Computed values

compound  symmetry  system  theory  remark  result
Ag2MnC2O6  P21/c  -  PBE+U  -  cell volume per atom 16.7 Å3/atom
SnSi3O8  C2  -  rigid-ion Morse (force field)  -  polycrystalline shear modulus in the Voigt-Reuss-Hill approximation 21.68 GPa; Young's modulus (Voigt–Reuss–Hill average) 37.71 GPa; Voigt-Reuss-Hill Poisson ratio ν_VRH -0.130; longitudinal wave velocity of the polycrystalline aggregate 3.541 km s⁻¹; v_t (polycrystal) 2.644 km s⁻¹; elastic-constant Debye temperature T_D 344.8 K
disilicon dinitride oxide  Cmc21  +2.4% uniaxial deformation along [100]  PBEsol  -  hole effective mass (harmonic mean over directions) 1.755 m_e
SnGeSb4S8  Cm  -  PET-OMAD-S (machine-learned potential)  -  formation energy per atom -0.24 eV atom⁻¹
RbNbCl6  -  2D sheet  PBEsol  -  average electron effective mass 1.13 m_e
iron disilicide  Fm-3m  -  r2SCAN  -  density of states within about 0.2 eV of the Fermi energy 0.763 states/eV per atom; ⟨v_F⟩ 4.017 10⁵ m/s; spin polarisation of the electronic states near the Fermi level -63.03 %; largest atomic spin magnetic moment 1.094 μ_B
Ga2SeS  -  2D sheet  LDA  doubtful  conduction band minimum below the vacuum level 4.05 eV
FePt2Ni  P4/mmm  -  PBEsol  -  net spin moment 1.20 μB per atom